First-principles data

Within rev-vdW-DF2, free-standing InSe monolayer with Sb at the Se site (remark: a lower bound, as the guest's own compounds aren't counted; not checked against measurements) is found to have a formation energy of the neutral defect (In-rich, Sb from solid Sb) of 1.13 eV and a formation energy of the neutral defect (Se-rich, Sb from solid Sb) of 2.02 eV. Within r²SCAN+rVV10, the Y_Mo-V_S defect pair in a free-standing 2H-MoS₂ monolayer (remark: not checked against measurements) is found to have a formation energy when neutral (from hcp Y, bcc Mo and α-S) of 3.15 eV. W on Te's site in free-standing monolayer 2H-WTe2 was studied in r²SCAN+rVV10 (remark: not checked against measurements), where its formation energy when neutral (from bcc W and solid Te) equals 4.81 eV. S-site Ge in free-standing 1T-HfS₂ single layer was studied in HSE06 (remark: a lower bound, as the guest's own compounds aren't counted; not checked against measurements), where its neutral-state formation energy, Hf-rich, relative to Ge in the cubic diamond structure (Fd-3m) equals 2.13 eV and its neutral-state formation energy, S-rich, relative to Ge in the cubic diamond structure (Fd-3m) equals 4.79 eV. Pt-site Cr in free-standing 1T-PtSe₂ single layer was studied in rev-vdW-DF2 (remark: not checked against measurements), where its formation energy when neutral (from bcc Cr and fcc Pt) equals 0.33 eV. Si on Ga's site in free-standing monolayer GaS was studied in rev-vdW-DF2 (remark: not checked against measurements), where its formation energy when neutral (from diamond-structure Si and solid Ga) equals 1.86 eV. Within HSE06, the N_Se defect in freestanding single-layer 2H-WSe₂ at −2% biaxial strain (remark: not checked against measurements) is found to have a formation energy of the neutral defect relative to gas-phase N₂ and solid Se of 1.39 eV. Within rev-vdW-DF2, Ge on B's site in free-standing monolayer h-BN (remark: depends on the cell's size; not checked against measurements) is found to have a formation energy when neutral (from diamond-structure Ge and α-B) of 4.71 eV. Within rev-vdW-DF2, substrate-free 1L 2H-MoTe₂ containing an intralayer H interstitial (remark: not checked against measurements) is found to have a neutral defect formation energy referenced to H₂ gas of 0.77 eV. Within rev-vdW-DF2, Pt-site Ag in free-standing 1T-PtS₂ single layer (remark: a lower bound, as the guest's own compounds aren't counted; not checked against measurements) is found to have an E^f(q = 0) at the Pt-rich limit, Ag chemical potential set by bulk fcc Ag of 2.57 eV and an E^f(q = 0) at the S-rich limit, Ag chemical potential set by bulk fcc Ag of 1.58 eV. Within r²SCAN+rVV10, the Nb_W-V_S defect pair in a free-standing 2H-WS₂ monolayer (remark: not checked against measurements) is found to have a formation energy when neutral (from bcc Nb, bcc W and α-S) of 2.37 eV. Within rev-vdW-DF2, F on S's site in free-standing monolayer WSSe (Janus 2H) (remark: not checked against measurements) is found to have an E_f (q = 0) relative to F₂ gas and α-S of 0.08 eV. F on Se's site in free-standing monolayer MoSSe (Janus 2H) was studied in r²SCAN+rVV10 (remark: not checked against measurements), where its formation energy of the neutral defect relative to gas-phase F₂ and solid Se equals -1.07 eV. Within r²SCAN+rVV10, Zn substituting for Mo in free-standing monolayer 2H-MoSe₂ (remark: a lower bound, as the guest's own compounds aren't counted; not checked against measurements) is found to have a Mo-rich formation energy for charge state q = 0, with zinc supplied from its hcp metal of 4.50 eV and a Se-rich formation energy for charge state q = 0, with zinc supplied from its hcp metal of 2.45 eV. Cr on Hf's site in free-standing monolayer 1T-HfSe2 was studied in r²SCAN+rVV10 (remark: depends on the cell's size; not checked against measurements), where its formation energy when neutral (from bcc Cr and hcp Hf) equals 2.85 eV. a vacancy of Zr in free-standing monolayer 1T-ZrSe2 was studied in HSE06 (remark: depends on the cell's size; not checked against measurements), where its neutral formation energy referenced to hcp Zr equals 6.48 eV, its E^f(q = 0) at the Zr-rich limit equals 6.48 eV and its E^f(q = 0) at the Se-rich limit equals 1.77 eV.